Simulation summary

CdAgO2 (space group P-1), temperature: 300, grain: 20; Boltzmann equation in r²SCAN; directionally averaged lattice thermal conductivity κL at 300 K from the r2SCAN phonon BTE: 6.65 W m⁻¹ K⁻¹; smallest principal value of the lattice thermal conductivity tensor at 300 K from the Boltzmann transport equation with r²SCAN: 4.99 W m⁻¹ K⁻¹; max/min LTC anisotropy at 300 K (DFT-r2SCAN + BTE): 1.79; mean relative spectral width of the phonon modes at 300 K from Boltzmann transport theory at the r²SCAN level: 2.04 %; r2SCAN BTE coherent share of κ_lat at 300 K: 2.50 %; direction-averaged κL (r2SCAN, 300 K, 20 nm grains): 2.72 W m⁻¹ K⁻¹
BaInGeF (space group P3m1), temperature: 300, grain: 20; Boltzmann equation in r²SCAN; directionally averaged lattice thermal conductivity κL at 300 K from the r2SCAN phonon BTE: 1.60 W m⁻¹ K⁻¹; smallest principal value of the lattice thermal conductivity tensor at 300 K from the Boltzmann transport equation with r²SCAN: 0.99 W m⁻¹ K⁻¹; max/min LTC anisotropy at 300 K (DFT-r2SCAN + BTE): 1.92; mean relative spectral width of the phonon modes at 300 K from Boltzmann transport theory at the r²SCAN level: 5.67 %; r2SCAN BTE coherent share of κ_lat at 300 K: 7.46 %; direction-averaged κL (r2SCAN, 300 K, 20 nm grains): 0.959 W m⁻¹ K⁻¹
AlSe (space group P63/mmc), temperature: 300, grain: 20; Boltzmann equation in r²SCAN+rVV10; directionally averaged lattice thermal conductivity κL at 300 K from the r2SCAN phonon BTE: 23.88 W m⁻¹ K⁻¹; smallest principal value of the lattice thermal conductivity tensor at 300 K from the Boltzmann transport equation with r²SCAN: 1.99 W m⁻¹ K⁻¹; max/min LTC anisotropy at 300 K (DFT-r2SCAN + BTE): 17.48; mean relative spectral width of the phonon modes at 300 K from Boltzmann transport theory at the r²SCAN level: 0.62 %; r2SCAN BTE coherent share of κ_lat at 300 K: 0.14 %; orientationally averaged lattice contribution to the thermal conductivity for a crystallite size of 20 nm at 300 K (vdW-corrected r2SCAN): 4.61 W m⁻¹ K⁻¹
AlAgTe2 (space group I-42d), temperature: 300; Boltzmann equation in r²SCAN; directionally averaged lattice thermal conductivity κL at 300 K from the r2SCAN phonon BTE: 1.64 W m⁻¹ K⁻¹; smallest principal value of the lattice thermal conductivity tensor at 300 K from the Boltzmann transport equation with r²SCAN: 1.58 W m⁻¹ K⁻¹; max/min LTC anisotropy at 300 K (DFT-r2SCAN + BTE): 1.06; mean relative spectral width of the phonon modes at 300 K from Boltzmann transport theory at the r²SCAN level: 2.50 %; r2SCAN BTE coherent share of κ_lat at 300 K: 5.00 %
Sr3NpO6 (space group R-3), temperature: 300; Boltzmann equation in r²SCAN (remark: without scattering by spins); directionally averaged lattice thermal conductivity κL at 300 K from the r2SCAN phonon BTE: 6.13 W m⁻¹ K⁻¹; smallest principal value of the lattice thermal conductivity tensor at 300 K from the Boltzmann transport equation with r²SCAN: 5.61 W m⁻¹ K⁻¹; max/min LTC anisotropy at 300 K (DFT-r2SCAN + BTE): 1.14
ScTe5 (space group P-1), temperature: 300, grain: 50; Boltzmann equation in r²SCAN; directionally averaged lattice thermal conductivity κL at 300 K from the r2SCAN phonon BTE: 0.51 W m⁻¹ K⁻¹; smallest principal value of the lattice thermal conductivity tensor at 300 K from the Boltzmann transport equation with r²SCAN: 0.37 W m⁻¹ K⁻¹; max/min LTC anisotropy at 300 K (DFT-r2SCAN + BTE): 2.01; mean relative spectral width of the phonon modes at 300 K from Boltzmann transport theory at the r²SCAN level: 4.17 %; r2SCAN BTE coherent share of κ_lat at 300 K: 20.53 %; direction-averaged κL (r2SCAN, 300 K, 50 nm grains): 0.4 W m⁻¹ K⁻¹
SiSe (space group P2_1/c), temperature: 300; Boltzmann equation in r²SCAN+rVV10; directionally averaged lattice thermal conductivity κL at 300 K from the r2SCAN phonon BTE: 8.64 W m⁻¹ K⁻¹; lattice thermal conductivity along the least conductive direction at 300 K (r2SCAN): 1.03 W m⁻¹ K⁻¹; max/min LTC anisotropy at 300 K (DFT-r2SCAN + BTE): 14.45; mean relative spectral width of the phonon modes at 300 K from Boltzmann transport theory at the r²SCAN level: 1.06 %; r2SCAN BTE coherent share of κ_lat at 300 K: 1.17 %
Ge3TeSe2 (space group P-3m1), temperature: 300; Boltzmann equation in r²SCAN+rVV10 (remark: without scattering by electrons; metallic, and in good metals electrons carry most of the heat; the lattice part leaves out scattering by electrons, so may be too high); directionally averaged lattice thermal conductivity κL at 300 K from the r2SCAN phonon BTE: 4.11 W m⁻¹ K⁻¹; lattice thermal conductivity along the least conductive direction at 300 K (dispersion-corrected r2SCAN): 0.437 W m⁻¹ K⁻¹; max/min LTC anisotropy at 300 K (DFT-r2SCAN + BTE): 13.63